First-principles data

Task: estimate the phonons alone in r2SCAN, at 300 K result for K5Rb2SnZn (P-6m2).
Answer: electron MFP at 300 K from r²SCAN 43.2 nm

Q: What does phonons alone in r2SCAN, at 300 K give for AsGeTh2 (P4/mmm)?
A: The electron MFP at 300 K from r²SCAN is 9.5 nm.

Q: What does phonons alone in r2SCAN, at 300 K give for AlC2GeNb4 (P-6m2)?
A: The electron MFP at 300 K from r²SCAN is 9.3 nm.

Task: estimate the phonons alone in r2SCAN, at 300 K result for Be2Pt3Sr (P6/mmm).
Answer: electron MFP at 300 K from r²SCAN 14.8 nm

Task: estimate the phonons alone in r2SCAN, at 300 K result for AlLiMgRh (F-43m).
Answer: electron MFP at 300 K from r²SCAN 13.7 nm

Q: What does phonons alone in r2SCAN, at 300 K give for La3NTl (Pm-3m)?
A: The electron MFP at 300 K from r²SCAN is 6.5 nm.

Task: estimate the phonons alone in r2SCAN, at 300 K result for HfTiRu2 (Fm-3m).
Answer: electron MFP at 300 K from r²SCAN 50.0 nm

Task: estimate the phonons alone in r2SCAN, at 300 K result for In2Mg3Na (P4/mmm).
Answer: electron MFP at 300 K from r²SCAN 12.1 nm

Task: estimate the phonons alone in r2SCAN, at 300 K result for HRhY (P4/mmm).
Answer: electron MFP at 300 K from r²SCAN 12.9 nm

Q: What does phonons alone in r2SCAN, at 300 K give for CuK2Sr (P-3m1)?
A: The electron MFP at 300 K from r²SCAN is 35.6 nm.

Q: What does phonons alone in r2SCAN, at 300 K give for GaGe3Sr4 (Pmm2)?
A: The electron MFP at 300 K from r²SCAN is 10.7 nm.

Task: estimate the phonons alone in r2SCAN, at 300 K result for CdK5P (P-6m2).
Answer: electron MFP at 300 K from r²SCAN 33.0 nm

Q: What does phonons alone in r2SCAN, at 300 K give for LuPtRuSc (F-43m)?
A: The electron MFP at 300 K from r²SCAN is 51.4 nm.

Q: What does phonons alone in r2SCAN, at 300 K give for Ag3LaY2 (P-3m1)?
A: The electron MFP at 300 K from r²SCAN is 4.7 nm.

Task: estimate the phonons alone in r2SCAN, at 300 K result for C2CoTh (Amm2).
Answer: electron MFP at 300 K from r²SCAN 2.8 nm

Task: estimate the phonons alone in r2SCAN, at 300 K result for PtAuSn2 (P-3m1).
Answer: electron MFP at 300 K from r²SCAN 7.1 nm